DFT results

At the MACE-MPA-0 (machine-learned potential) level, CoCu2Al4 (C2/m) shows a bulk modulus K of 116 GPa. At the TASK level, NaCaIrH6 (P4_2/mmc) shows a calculated energy band gap of 4.33 eV. At the r2SCAN level, Ba3CaSn2O9 (P-3m1) (under biaxial strain of -3% in the (10-10) plane, other dimensions fixed) shows a mean nearest-neighbour distance of 2.202 angstrom, a shortest Ba–X distance (X in the first shell) of 2.896 angstrom and a distance from Ba to its farthest first-shell neighbor of 3.011 angstrom. According to r2SCAN, PdNi3 (Imm2) (spin-unpolarized) has a D(E) averaged from about 0.4 eV below to about 0.4 eV above E_F of 2.365 states/eV per atom. At the PBEsol level, Ti3RhCo4Ir4 (P2/m) shows a D(E) averaged from about 0.4 eV below to about 0.4 eV above E_F of 1.031 states/eV per atom, a spin polarization near E_F of -1.91 % and a largest on-site spin moment of 0.167 Bohr magnetons. According to MACE-MPA-0 (machine-learned potential), Sc4Ga3Ge (Pmm2) has a lowest Γ-point phonon frequency excluding acoustic modes (imaginary reported as negative) of 62.86 cm-1. At the MACE-MPA-0 (machine-learned potential) level, Pb3SnO (Pm-3m) shows an E_form of -0.37 eV atom⁻¹. According to MACE-MPA-0 (machine-learned potential), Pd3Cu7 (C2/m) (ε = +2.4% along [001], all other strain components zero) has an energy relative to the unstrained structure of 5.099 meV per atom and a σ_uniaxial (tensile > 0) of 4.958 GPa. According to r2SCAN, TaNb2Mo3 (P2/m) ((001)-plane biaxial strain: -0.5%) has a distance from Mo to its farthest first-shell neighbor of 2.835 angstrom and an ε_⊥ (normal to the (001) plane) of 0.713 %. According to HSE06, Fe2CoAlC (P4/mmm) (under 6 GPa pressure) has a magnetic moment of 1.16 Bohr magnetons per atom. At the PBEsol level, PtMg7 (Fm-3m) shows a D(E) averaged from about 0.2 eV below to about 0.2 eV above E_F of 0.375 states/eV per atom. According to HSE06, α-quartz GeO2 (P3121) (-0.75% uniaxial strain along [1-100]) has an electron effective mass of 0.42 m_0. At the r2SCAN level, Ca6Cd2N (Fm-3m) ((111)-plane biaxial strain: +0.5%) shows a D(E) averaged from about 0.2 eV below to about 0.2 eV above E_F of 0.717 states/eV per atom, an energy relative to the unstrained structure of 0.320 meV per atom and an avg. in-plane stress (+ = tension) of 0.360 GPa. At the rigid-ion Morse (force field) level, Ba2Sc2O5 (Pbam) (under 6 GPa pressure) shows a volume of 14.9 Å³ per atom. At the r2SCAN+rVV10 level, Ge2Ga2S5 (P-3m1) ((0001)-plane biaxial strain: -1.2%) shows a D(E) averaged from about 0.2 eV below to about 0.2 eV above E_F of 0.117 states/eV per atom, an energy relative to the unstrained structure of 2.467 meV per atom and an avg. in-plane stress (+ = tension) of -1.823 GPa. At the PBEsol+DMFT level, SrCuSe2 (Cmcm) shows a calculated energy band gap of 0.00 eV. According to PBEsol, Ni2SSe2 (R-3m) (under 6 GPa pressure) has a D(E) averaged from about 0.2 eV below to about 0.2 eV above E_F of 0.583 states/eV per atom. At the PBEsol level, Ir4MgZnAl2 (I4/mmm) shows a D(E) averaged from about 0.2 eV below to about 0.2 eV above E_F of 0.310 states/eV per atom. At the r2SCAN+rVV10 level, HgInGa4Se8 (P-42m) shows a D(E) averaged from about 0.4 eV below to about 0.4 eV above E_F of 0.275 states/eV per atom. At the BEEF-vdW level, RbCo3O6 (C2/m) (remark: doubtful: it includes the strain energy of another functional's geometry) shows an E_form of -1.17 eV atom⁻¹. At the r2SCAN level, TiNbZn4 (F-43m) ((001)-plane biaxial strain: -1.5%) shows a D(E) averaged from about 0.2 eV below to about 0.2 eV above E_F of 0.986 states/eV per atom, an energy relative to the unstrained structure of 6.164 meV per atom and an avg. in-plane stress (+ = tension) of -4.269 GPa. According to PET-OMAD-S+D3(BJ) (machine-learned potential), C7H10O5 (P2_1) has a lowest Γ-point phonon frequency excluding acoustic modes (imaginary reported as negative) of 45.18 cm-1. At the TM level, Sc6Si2BC (C2/m) (remark: doubtful: it includes the strain energy of another functional's geometry) shows an E_form of -0.56 eV atom⁻¹. At the r2SCAN level, Sc5SbBi4 (Immm) shows a calculated energy band gap of 0.00 eV.